Silicon replacing indium (site 2 of 3) in Ca₂AgIn₈ (P4/mmm, tetragonal) (1 of 32 replaced) was studied in DFT-PBEsol, where its electronic DOS in a window of about ±0.4 eV centered on the Fermi energy equals 0.431 states/eV per atom. Within DFT-r2SCAN, titanium replacing zirconium in ZrNb₃C₃ (R3m, rhombohedral) (1 of 4 replaced) is found to have an electronic DOS in a window of about ±0.4 eV centered on the Fermi energy of 0.527 states/eV per atom.